DFT results

Task: estimate the revPBE result for InBP2 [R3m, #160].
Answer: density of states within about 0.2 eV of the Fermi level 0.067 states/eV per atom

Task: estimate the GGA-PBE result for a (11-20)-oriented GaAl3N3P surface [P3m1, #156] (film 4.9 angstroms in thickness).
Answer: surface energy 1.12 J/m2

Q: What does GGA-PBEsol give for a (010)-oriented Sr3P4 surface [Fdd2, #43] (film 12.9 angstroms in thickness)?
A: The ionization potential is 3.31 eV.

Task: estimate the GGA-PBEsol result for a (010)-oriented Ta2VC3 surface [C2/c, #15] (film 9.3 angstroms in thickness).
Answer: calculated band gap 0.00 eV